Computed values

1. 6H-SiC (space group P63mc, hexagonal), N_C center (site 2 of 3), 1 in 24: MACE-MPA-0 (machine-learned potential) substitutional energy -0.95 eV
2. TaTiRu2(110) surface (space group P4/mmm, tetragonal), 8.7 Å film: PBE (remark: doubtful: it includes the strain energy of another functional's geometry) surface energy 2.19 J m-2
3. As2Te3, Se_As center (6-fold site) in a sheet, 1 in 12: LAK (remark: doubtful: it includes the strain energy of another functional's geometry) substitutional energy 0.96 eV
4. AgCrTe2 (space group R3m), (11-20) surface, 8.2 Å film: r2SCAN workfunction 4.99 eV